r²SCAN+U run on Bi6PuO12 (No. 2) finished: fully spin-polarised energy range at the top of the valence band = 0.14 eV, absolute difference between majority- and minority-spin CBM energies = 0.74 eV
r²SCAN+U run on Na2PuBr5 (No. 63) finished: fully spin-polarised energy range at the top of the valence band = 0.74 eV, absolute difference between majority- and minority-spin CBM energies = 1.70 eV
r²SCAN+rVV10 run on Pb3EuI8 (No. 166) finished: fully spin-polarised energy range at the top of the valence band = 2.22 eV, absolute difference between majority- and minority-spin CBM energies = 0.00 eV
r²SCAN+rVV10 run on Cs3Ho3NpS8 (R-3m) finished: fully spin-polarised energy range at the top of the valence band = 0.60 eV, absolute difference between majority- and minority-spin CBM energies = 0.73 eV